Formula & System & Theory & Remark & Result \\
\hline
bare TiN(100) & phenylphosphonic acid adsorbed, 1.16 nm² cell & r2SCAN+rVV10 & - & closest approach of the molecule's O to any surface Ti atom 2.12 Å; closest approach of the molecule's C to any surface Ti atom 2.33 Å; closest approach of the molecule's H to any surface N atom 1.84 Å; (d_ads − d_gas)/d_gas for the molecule's most stretched C-C bond 7 %; net QTAIM (Bader) charge of the adsorbed species -1.15 e \\
clean C54-TiSi2(001) surface & tricarbonyl(1,3-cyclohexadiene)ruthenium adsorbed, 1.57 nm² cell & r2SCAN+rVV10 & includes a rearrangement of the surface; the adsorbed molecule has a nearly broken bond; the slab has a lower form & closest approach of the molecule's O to any surface Ti atom 1.90 Å; closest approach of the molecule's C to any surface Si atom 1.89 Å; closest approach of the molecule's C to any surface Ti atom 2.19 Å; maximum C-O bond elongation upon adsorption 21 %; net QTAIM (Bader) charge of the adsorbed species -4.00 e \\